GaN with 16.7% cation-site Y doping in the layered-hexagonal (h-BN-type) phase, layers held planar (clamped to the wurtzite phase's (0001) plane at -1% biaxial strain, one quasi-random Ga40Y8N48 cell) was studied in DFT (LDA) (remark: not checked against measurements), where its a equals 3.225 Å and its c-axis lattice parameter equals 5.235 Å. the gas-phase dissociative ionization e⁻ + TiH2F2 → TiH2F⁺ (rearranged) + F + 2 e⁻ was studied in CCSD(T)//ωB97X-D3(BJ) (remark: not checked against measurements; a large triples correction), where its thermochemical threshold at 0 K equals 13.89 eV. Within DFT-r2SCAN, Pb on C's site in 4H-SiC (P63mc) (on the 2b site with 4 Si neighbours at a mean 1.88 Å) (remark: this charge state isn't settled) is found to have a nearest-neighbour distance d_NN of Pb (neighbour: Si), charge +3 of 2.35 Å, an off-center displacement of Pb (charge state +3) of 0.08 Å, a nearest-neighbour distance d_NN of Pb (neighbour: Si), charge +2 of 2.34 Å and an off-center displacement of Pb (charge state +2) of 0.07 Å. An Y–vacancy defect pair (Y(Hf)–V(O)) in m-HfO2 (charge 0, spin 1/2, on the O site with 3 Hf at a mean 2.08 Å, about C1 symmetry, nucleus: Hf with 7 O at 2.04 to 2.25 Å, 3.38 Å from the atom with the most spin) was studied in r2SCAN on HSE06 geometries, where its atomic spin population (Voronoi partitioning) equals 0.006 electrons.